## B₄P₂AsSb [P-4m2]
MGGAC results
mean electron mass: 0.32 electron masses

## CaZnAsI [R-3m]
LDA results
mean electron mass: 0.12 electron masses

## CsHF₂ [R-3m]
vdW-DF results
mean electron mass: 0.52 electron masses

## GeSi₄C₄Sn [I-4]
mBEEF results
mean electron mass: 0.29 electron masses

## Sn5SSe3Te [R3m]
TM results
remark: doubtful: the gap is so narrow that the bands may be inverted
mean electron mass: 0.13 electron masses

## CdHg2ZnS4 [I-42m]
r2SCAN results
mean electron mass: 0.09 electron masses

## Al₃InSi₂O₁₀ [Pnn2]
r2SCAN+rVV10 results
mean electron mass: 0.42 electron masses

## SnSi₅C₆ [P31m]
r2SCAN results
mean electron mass: 0.38 electron masses

## K2WO2F4 [C2/m]
r2SCAN+D3(BJ)-ATM results
remark: doubtful
mean electron mass: 6.99 electron masses

## BeZn₂STe₂ [P6₃mc]
PBEsol+D3(BJ) results
mean electron mass: 0.17 electron masses

## BeZnS2 [I-42d]
r2SCAN-L results
mean electron mass: 0.41 electron masses

## Sr₆ZrO₈ [Fm-3m]
r2SCAN results
mean electron mass: 0.53 electron masses

## K₂MgGeO₄ [I-4]
BEEF-vdW results
mean electron mass: 0.43 electron masses

## Li₂Bi₂O₂SSe [P4mm]
BEEF-vdW results
mean electron mass: 0.33 electron masses

## MgTiRhIn [F-43m]
r2SCAN results
mean electron mass: 1.22 electron masses

## InAl3SbAs3 [Pm]
TASK results
mean electron mass: 0.16 electron masses

## CaZnOTe [P6₃mc]
r2SCAN results
mean electron mass: 0.27 electron masses

## InGa₃Ge₄O₁₄ [R-3m]
r2SCAN results
mean electron mass: 0.23 electron masses

## Na₂NiSnTe₄ [I-4]
HISS+SOC results
mean electron mass: 0.50 electron masses

## CsAg₃Se₂ [P-3m1]
PBEsol results
mean electron mass: 0.41 electron masses

## MgAs₂ [I4₁22]
HSE12s results
mean electron mass: 0.16 electron masses

## Zn₂SnSe₂S₂ [C2]
r2SCAN results
mean electron mass: 0.22 electron masses

## KNa₅H₄F₂ [Cm]
PBEsol results
mean electron mass: 0.55 electron masses

## BaSrOsH6 [F-43m]
MS1 results
mean electron mass: 0.97 electron masses